Simulation summary

According to GGA-PBEsol, the (100) surface plane of tetragonal Al₃Sn (I4/mmm) (6.4 Å thick) has a DOS within ~0.2 eV of E_F of 0.437 states/eV per atom.
At the PBE+D3(BJ) level, a neutral Liᵢ center in α-tin monoxide (P4/nmm) (in-plane strain: -0.75% biaxial, plane: (001), cell size: 32 atoms, μ_O at the O-rich limit) shows an energy of formation of 0.0 eV.
At the r²SCAN level, a P_O center (site 1 of 4) in tetragonal Sr₃Ti₂SnO₉ (P4/mmm) (1 out of 18) shows a total magnetization of the cell of 0.958 Bohr magnetons and a largest single-site spin moment (m_max) of 0.330 Bohr magnetons.
According to GGA-PBE, the (112̄0) surface plane of trigonal VNbN₂ (P3m1) (9.3 Å thick) has a DOS within ~0.2 eV of E_F of 0.754 states/eV per atom.
According to GGA-PBE, the (11-20) surface of KGdOSe (R3m) (5.8 Å film) has an ionization potential (IP) of 4.1 eV.
At the GGA-PBE level, a neutral H interstitial in Ge3N4 (I-43d) (28-atom cell, Ge-rich) shows an energy of formation of 1.4 eV.
According to HSE06@PBE, an ultrathin sheet of monoclinic Bi₂InSbTe₃Se₃ (Cm) (layer count 2) has an ionization potential (IP) of 5.4 eV.
According to LDA, the (112̄0) surface plane of hexagonal HfGa (P6̄m2) (6.2 Å thick) (remark: doubtful: it includes the strain energy of another functional's geometry) has a surface energy γ of 1.4 J m-2.
At the SevenNet-l3i5 (machine-learned potential) level, a Bi_Ta center in rhombohedral W₂CTa (R3̄m) (1 out of 7) shows an energy of substitution of 1.7 eV.
At the GGA-PBE level, a Ge_Ga center in rhombohedral PtHg₂GaPb₂ (R3̄m) (1 out of 4) shows a lattice parameter a of 4.738 angstrom, a c lattice constant of 24.31 angstrom, a mean dopant–neighbour distance over the 8 closest atoms of 2.962 angstrom and a volumetric strain based on volume per atom of 0.019 %.
As measured, Na2MoO4 (Fd-3m) has an optical gap of 4.57 eV (absorption edge from [F(R)hv]^2 plot, UV-Vis diffuse reflectance). According to HSE03, Na2MoO4 (Fd-3m) has a theoretical largest gap near E_F of 5.702 eV and a theoretical energy of the lowest unoccupied state relative to the highest occupied state of 5.702 eV.
At the LDA level, the (010) surface plane of tsumgallite (HGaO₂) (4.5 Å thick) (remark: doubtful: it includes the strain energy of another functional's geometry) shows a surface energy γ of 2.1 J m-2.